Compound; Symmetry; Method; Remark; Lead of parallel spins over the best other order [meV per magnetic atom]
Fe3AlH; Pm-3m; r2SCAN; -; 116
LaScSb; No. 139; r2SCAN+rVV10; -; 5.6
Ca2BN2; No. 139; r2SCAN; -; 21.6
Zr3Ga; No. 82; r2SCAN; the magnetic order is undecided; 2
ThMn2Ga3; No. 191; r2SCAN; -; 32
FeNiPtGe; No. 47; r2SCAN; -; -89
antiperovskite Fe3CuN; -; r2SCAN; -; 21
Cr2S3; No. 167; r2SCAN+rVV10; -; 21
Tl2Mn2ThSe5; No. 12; r2SCAN; -; -81
KFeZnAs2; No. 119; r2SCAN; -; -388
SrCu2O3; No. 65; rev-vdW-DF2; -; -9
CuBeF4; No. 14; r2SCAN+rVV10; the magnetic order is undecided; -1